Calculated properties

Q: What does PBEsol give for monoclinic Cu5 In3 O4 in Cm?
A: The shortest center-to-vertex distance in the O coordination polyhedron is 1.781 angstrom and the longest O bond length in the first coordination shell is 1.870 angstrom.

Task: estimate the r2SCAN result for monoclinic O5 Ta1 V1 in Pm (1.5 GPa) (remark: doubtful).
Answer: shortest center-to-vertex distance in the O coordination polyhedron 1.661 angstrom and longest O bond length in the first coordination shell 2.152 angstrom